crystal	space group	theory	result
Ga2Pt4NiMg	P4/mmm, no. 123	DFT (r2SCAN)	sizes of spin moments (with spin-orbit coupling, Ni) 0.29 μB
V2WPd	Cmmm	DFT (r2SCAN)	sizes of spin moments (with spin-orbit coupling, V) 1.03 μB